Computed values

According to PBE+D3(BJ), VHf3S4Se4 (P-3m1) has a ΔHf of -1.33 eV/atom.
According to PET-OMat-S (machine-learned potential), CdGeNSb (P3m1) has a ΔHf of 0.25 eV/atom.